r2SCAN+rVV10 predicts that Cs$_6$Au$_2$OCl$_2$ (C2/m) has an average Cs Bader charge of 0.79 e, an average Au Bader charge of -0.80 e, an average O Bader charge of -1.44 e and an average Cl Bader charge of -0.85 e.
r2SCAN+rVV10 gives SbAsTe$_3$ (Pnma) an average Sb Bader charge of 0.55 e, an average As Bader charge of 0.22 e and an average Te Bader charge of -0.26 e.
r2SCAN meta-GGA gives Y$_2$PtAl$_6$Ge$_4$ (R-3m) an average Y Bader charge of 1.68 e, an average Pt Bader charge of -4.54 e, an average Al Bader charge of 1.86 e and an average Ge Bader charge of -2.49 e.
r2SCAN meta-GGA predicts that K$_3$Ir(CN)$_6$ (Pbcn) has an average K Bader charge of 0.89 e, an average Ir Bader charge of 1.10 e, an average C Bader charge of 0.84 e and an average N Bader charge of -1.47 e.
r2SCAN+rVV10 predicts that ordered Sn$_2$Se$_{0.5}$S$_{2.5}$ (C2/m) has an average Sn Bader charge of 1.31 e, an average Se Bader charge of -0.85 e and an average S Bader charge of -0.88 e.
r2SCAN meta-GGA predicts that Ta$_2$NiPt (P4mm) has an average Ta Bader charge of 0.89 e, an average Ni Bader charge of -0.52 e and an average Pt Bader charge of -1.25 e.
r2SCAN meta-GGA predicts that SrZnAl (Cmce) has an average Sr Bader charge of 1.35 e, an average Zn Bader charge of -0.90 e and an average Al Bader charge of -0.44 e.
r2SCAN meta-GGA predicts that La$_3$NiCu (C2/m) has an average La Bader charge of 0.89 e, an average Ni Bader charge of -1.41 e and an average Cu Bader charge of -1.25 e.
r2SCAN meta-GGA gives Zr$_2$Pd$_2$GaSb (I-42d) an average Zr Bader charge of 1.69 e, an average Pd Bader charge of -1.38 e, an average Ga Bader charge of -0.17 e and an average Sb Bader charge of -0.45 e.
r2SCAN meta-GGA gives HfZrRh (Cmcm) an average Hf Bader charge of 0.82 e, an average Zr Bader charge of 1.01 e and an average Rh Bader charge of -1.64 e.
r2SCAN meta-GGA gives Pt$_3$AgB (C2/m) an average Pt Bader charge of -0.27 e, an average Ag Bader charge of 0.29 e and an average B Bader charge of 0.51 e.
r2SCAN meta-GGA predicts that Zr$_6$PdTe$_2$ (P-62m) has an average Zr Bader charge of 0.96 e, an average Pd Bader charge of -2.27 e and an average Te Bader charge of -1.74 e.
r2SCAN meta-GGA predicts that KIr$_2$F$_{11}$ (I4/mcm) has an average K Bader charge of 0.94 e, an average Ir Bader charge of 2.52 e and an average F Bader charge of -0.54 e.
r2SCAN meta-GGA gives Sc$_8$Zr$_4$In (C2/m) an average Sc Bader charge of 0.90 e, an average Zr Bader charge of -1.37 e and an average In Bader charge of -1.66 e.
r2SCAN meta-GGA gives Ta$_2$VPt (P4$_2$/mmc) an average Ta Bader charge of 0.73 e, an average V Bader charge of 0.76 e and an average Pt Bader charge of -2.22 e.
r2SCAN meta-GGA gives BaCdScF$_7$ (Cmcm) an average Ba Bader charge of 1.76 e, an average Cd Bader charge of 1.54 e, an average Sc Bader charge of 2.23 e and an average F Bader charge of -0.79 e.
r2SCAN meta-GGA predicts that Au$_4$SnBi (F-43m) has an average Au Bader charge of -0.27 e, an average Sn Bader charge of 0.56 e and an average Bi Bader charge of 0.52 e.
r2SCAN meta-GGA gives La$_3$Pt$_2$Ga$_9$ (Immm) an average La Bader charge of 1.44 e, an average Pt Bader charge of -1.32 e and an average Ga Bader charge of -0.18 e.
r2SCAN meta-GGA predicts that Au$_7$Zn$_2$Al$_2$ (Imm2) has an average Au Bader charge of -0.72 e, an average Zn Bader charge of 0.59 e and an average Al Bader charge of 1.91 e.
r2SCAN meta-GGA gives La$_3$Ga$_4$Cl (I4/mcm) an average La Bader charge of 1.43 e, an average Ga Bader charge of -0.85 e and an average Cl Bader charge of -0.91 e.
r2SCAN+rVV10 predicts that C$_{10}$H$_{20}$MoN$_2$O$_2$ (P-1) has an average N Bader charge of -1.30 e, an average H Bader charge of 0.02 e, an average Mo Bader charge of 1.37 e, an average C Bader charge of 0.34 e and an average O Bader charge of -1.25 e.
r2SCAN meta-GGA predicts that La$_8$RuRh$_2$Ir (P2/m) has an average La Bader charge of 1.05 e, an average Ru Bader charge of -2.07 e, an average Rh Bader charge of -2.03 e and an average Ir Bader charge of -2.25 e.
r2SCAN meta-GGA gives BaPbGa$_4$O$_8$ (Imm2) an average Ba Bader charge of 1.67 e, an average Pb Bader charge of 1.45 e, an average Ga Bader charge of 1.91 e and an average O Bader charge of -1.34 e.
r2SCAN+rVV10 gives C$_{15}$H$_{16}$N$_2$O$_2$ (P-1) an average C Bader charge of 0.19 e, an average H Bader charge of 0.16 e, an average O Bader charge of -1.29 e and an average N Bader charge of -1.37 e.